Computed values

beta-Ga2O3 [C2/m], Zn_Ga-Mg_Ga complex, charge -1, spin 1/2, on the Ga site with 4 O at a mean 1.84 Å and the Ga site with 6 O at a mean 2.00 Å, about C1 symmetry, nucleus: Ga with 4 O at 1.81 to 1.88 Å, 1.88 Å from the atom with the most spin by PBEsol on HSE06 geometries (remark: the isotropic part lacks core polarization) → ⁶⁹Ga isotropic hyperfine coupling -63.8 MHz, Ga-69 dipolar hyperfine constant A_dip (A∥ = A_iso + 2A_dip) -1.39 MHz
wurtzite GaN [P63mc], v_Ga-Sc_Ga complex, charge -2, spin 1/2, about C1 symmetry, nucleus: Ga with 4 N at 1.95 Å, 3.49 Å from the atom with the most spin by r2SCAN on HSE06 geometries (remark: the isotropic part lacks core polarization; in a test radical the isotropic part was over 25% off the all-electron value) → ⁶⁹Ga isotropic hyperfine coupling -8.88 MHz, Ga-69 dipolar hyperfine constant A_dip (A∥ = A_iso + 2A_dip) 0.49 MHz